Simulation summary

InGaZnO₄ (amorphous, low density, 4.75 g/cm³), Zn atom (bonded to 4 O at 1.95 to 2.04 Å), sample 2, generated by quenching, no defect introduced by HSE06 on r2SCAN geometries (remark: such values missed their lab check; a learned potential made the glass) → quadrupole coupling C_Q of ⁶⁷Zn -19.9 MHz